[r²SCAN] TiTa3Co8 (P-4m2), neutral Ta vacancy (next to 12 Co and 4 Ta), 24-site supercell: density of states N(E) averaged over approximately EF ± 0.4 eV = 1.087 states/eV per atom, electron spin polarization in an energy window around EF = -16.90 %, total magnetization of the cell = 19.38 μB, maximum site-projected spin moment = 1.508 μB
[PET-MAD-S 1.6 (machine-learned potential)] Ti6BP2 (P-62m), neutral Ti vacancy (12-fold site), 27-atom supercell, referenced to the pure elements: formation enthalpy = 3.07 eV
[HSE06+D3(BJ)] 6R-TaS2 (R3m), Ce on the Ta site (site 2 of 2), 1 in every 8 substituted: density of states N(E) averaged over approximately EF ± 0.4 eV = 0.427 states/eV per atom
[MVS] ZrB12 (Fm-3m), (001) face, slab thickness = 7.4 Å: work function = 5.62 eV
[PBEsol] CrPd3Au2 (P2/m), V substituting for Cr, 1 in 4: density of states N(E) averaged over approximately EF ± 0.4 eV = 0.857 states/eV per atom, electron spin polarization in an energy window around EF = 0.93 %, total magnetization of the cell = 2.088 μB, maximum site-projected spin moment = 3.254 μB
[PBEsol] Li2CdSb (Fm-3m): atomic volume = 18.8 Å^3/atom
[MACE-MPA-0 (machine-learned potential)] HfNbTa2C4 (P-1): atomic volume = 11.5 Å^3/atom
[r²SCAN] NiCu5Al2 (P4/mmm), neutral Ni-on-Cu antisite defect (next to 4 Al, 6 Cu and 2 Ni), 32-atom supercell, referenced to the pure elements: formation enthalpy = -0.22 eV
[LDA] Ti3Cu4Al2 (P-3m1) (remark: doubtful: it includes the strain energy of another functional's geometry): enthalpy of formation = -0.24 eV/atom
[PET-OMat-S (machine-learned potential)] ordered In0.5Al0.5P0.375As0.625 (Cm), neutral As-on-P antisite defect (next to 3 Al and 1 In), 32-atom supercell, referenced to the pure elements: formation enthalpy = 0.15 eV
[LDA] MoRu2 (P6_3/mmc), (0001) face, slab thickness = 6.5 Å: work function = 5.06 eV
[r²SCAN+rVV10] Ti5Ni3 (Im-3m) (remark: doubtful: the average over energy may be far from the value at the Fermi level itself, and can even change the other way): density of states N(E) averaged over approximately EF ± 0.4 eV = 1.425 states/eV per atom
[HSE06] Li3UO4 (I4/mmm), (100) face, slab thickness = 11.1 Å: electron affinity (EA) = 1.48 eV
[HSE06] Pd5Au2Cu (Pbam), neutral Cu vacancy, 32-site supercell: density of states N(E) averaged over approximately EF ± 0.4 eV = 0.586 states/eV per atom
[r²SCAN] LaPt3Sb (I4mm), (100) face, slab thickness = 12.5 Å: work function = 3.78 eV
[optB88-vdW] Sc3Ir3Ge2Si (P31m), neutral Ir vacancy, 27-site supercell: density of states N(E) averaged over approximately EF ± 0.4 eV = 0.426 states/eV per atom